Simulation summary

We ran rVV10 on a freestanding sheet of monoclinic HfSe2Te4Zr2 in Cm (2L) and found that its cleavage energy is 0.42 J m⁻².
We ran DFT (PBEsol) on the (001) surface of orthorhombic Co2NiPd6 in Fmmm (t_film = 11.4 Å) and found that its net magnetization is 0.79 μB per atom.
We ran DFT (r2SCAN) on the (010) surface of monoclinic CGe2Si5 in Cm (t_film = 5.5 Å) (remark: doubtful: the cells may differ in a second way, such as a distortion that only some of them made, so their differences needn't come from the stated change) and found that its electron affinity is 4.76 eV.
When a Zn substitutional on Al in orthorhombic ordered CaGa0.5Al0.5 in Cmcm (1 of 8 replaced) is calculated with DFT (PBEsol), the ΔE_sub is 0.12 eV.
When a neutral In vacancy (next to 1 Bi and 5 Te) in In4BiTe3 in I4/mmm (32-atom cell, from the pure elements) is calculated with r2SCAN+SOC (remark: doubtful: it includes the strain energy of another functional's geometry), the formation enthalpy is 0.53 eV.
We ran PET-MAD-S 1.6 (machine-learned potential) on orthorhombic AuCu7In in Imm2 and found that its formation energy per atom is 0.01 eV per atom.
When the (101) surface of Nb4NiP in P4/mcc (7.7 Å film) is calculated with HISS, the calculated band gap E_g is 0.00 eV.
When NbIr2Rh in P4/mmm is calculated with HISS, the C33 is 578.1 GPa, the C44 is 276.1 GPa and the ν_H is 0.232.
We ran Stillinger-Weber (force field) on the (100) surface of Cd5HgTe6 in C2 (6.9 Å film) and found that its γ_surf is 0.59 J m⁻².
We ran hybrid DFT (HSE06) on a neutral N monovacancy (site 2 of 4) in orthorhombic ordered Sc0.625In0.375N in Fmm2 (32-atom host supercell) and found that its calculated largest energy gap near the Fermi level is 1.878 eV and its calculated highest occupied to lowest unoccupied eigenvalue gap is 0.000 eV.
We ran DFT (r2SCAN) on a neutral C monovacancy (next to 6 Ti) in trigonal C2HfNTi2 in P3m1 (54-site supercell, all Δμ = 0 relative to the elemental phases) and found that its formation enthalpy is 1.39 eV.
We ran DFT (PBEsol) on a neutral Se monovacancy (site 1 of 3) in monoclinic Cs2GeSe3 in C2/m (36-atom host supercell) and found that its calculated largest energy gap near the Fermi level is 1.331 eV and its calculated highest occupied to lowest unoccupied eigenvalue gap is 1.331 eV.
We ran DFT (PBEsol) on V2RhGa in I4/mmm and found that its volume per atom is 13.2 Å^3/atom.
We ran hybrid DFT (HSE06) on the (110) surface of orthorhombic AsBiSe in Pnma (t_film = 5.2 Å) and found that its electron affinity is 3.08 eV.
When tetragonal Ag2AlY3 in P4/mmm is calculated with DFT (PBEsol), the N(E) within ~0.4 eV of E_F is 0.755 states/eV per atom.
We ran DFT-LDA on trigonal PbSeTeZn in P3m1 (remark: doubtful: it includes the strain energy of another functional's geometry) and found that its formation energy per atom is -0.23 eV per atom.
We ran r2SCAN+SOC on a neutral Ag monovacancy in orthorhombic AgAu4Pt in Cmc21 (36-site supercell, all Δμ = 0 relative to the elemental phases) (remark: doubtful: it includes the strain energy of another functional's geometry) and found that its formation enthalpy is 0.87 eV.
When the (11-20) surface of hexagonal CVZr2 in P63/mmc (t_film = 8.0 Å) is calculated with DFT (PBEsol) (remark: doubtful: the cell, or its vacuum, may be too small for this result), the γ_surf is 1.65 J m⁻².
We ran DFT (r2SCAN) on a neutral W vacancy in WMo7 in R-3m (32-atom cell) and found that its mean radial displacement of the defect's first coordination shell (positive outward) is -0.015 angstrom and its displacement d_max of the most displaced host atom is 0.029 angstrom.
When a neutral Hf monovacancy (site 2 of 3) in orthorhombic Hf5In3 in Cmmm (indium-rich, 32 atoms/cell) is calculated with PET-OMat-S (machine-learned potential), the formation enthalpy is 1.36 eV.
We ran HSEsol on triclinic C6Ta3Ti2V in P-1 and found that its N(E) within ~0.4 eV of E_F is 0.268 states/eV per atom.
When the (100) surface of tetragonal Be3O4Zn in I-42m (t_film = 6.0 Å) is calculated with HISS, the calculated lowest direct bandgap is 2.398 eV.
We ran OFR2 on a Ge substitutional on Sn in tetragonal ordered Fe2CoSn0.5Si0.5 in P-4m2 (x_Ge = 25%) and found that its N(E) within ~0.4 eV of E_F is 0.630 states/eV per atom, its near-E_F spin polarization is -4.79 %, its total spin magnetic moment of the cell is 41.45 μ_B and its maximum spin magnetic moment on a single atom is 2.763 μ_B.
We ran optB86b-vdW on the (11-20) surface of rhombohedral BaCuIrNi in R3m (t_film = 8.4 Å) and found that its E_vac − E_F is 3.64 eV.
When monoclinic Ca2S6SnZr in P21/c is calculated with DFT (PBEsol), the electron band mass is 0.49 mₑ.
We ran hybrid DFT (HSE06) on a neutral Ag monovacancy in rhombohedral AgCl6Ta in R-3 (32-atom host supercell) and found that its calculated largest energy gap near the Fermi level is 2.912 eV, its calculated highest occupied to lowest unoccupied eigenvalue gap is 0.000 eV, its total spin magnetic moment of the cell is 1 μ_B and its maximum spin magnetic moment on a single atom is 0.126 μ_B.
When orthorhombic N10NbTi8W in Cmmm is calculated with DFT (r2SCAN), the average distance from W to its 6 nearest neighbors is 2.147 angstrom.
We ran DFT (r2SCAN) on the (100) surface of monoclinic Hf2ScZn9 in C2/m (t_film = 8.4 Å) and found that its γ_surf is 1.57 J m⁻².
We ran optB88-vdW on neutral Li in an interstitial position in orthorhombic ordered TiW0.5Mo0.5Te4 in Pmm2 (24-atom host supercell) and found that its N(E) within ~0.4 eV of E_F is 0.609 states/eV per atom.
When a Mn substitutional on Si in orthorhombic zinc silicon nitride in Pna21 (1 of 8 replaced) is calculated with hybrid DFT (HSE06), the calculated largest energy gap near the Fermi level is 1.822 eV, the calculated highest occupied to lowest unoccupied eigenvalue gap is 1.822 eV, the total spin magnetic moment of the cell is 3 μ_B and the maximum spin magnetic moment on a single atom is 2.677 μ_B.
When a neutral vanadium monovacancy (4-fold site) in rhombohedral O4V2Zn in R3m (28-site supercell, all Δμ = 0 relative to the elemental phases) is calculated with DFT (r2SCAN), the formation enthalpy is 3.27 eV.
We ran DFT (r2SCAN) on a Ge substitutional on As in thortveitite-type calcium pyroarsenate in C2/m (1 of 6 replaced) and found that its total spin magnetic moment of the cell is 1 μ_B and its maximum spin magnetic moment on a single atom is 0.657 μ_B.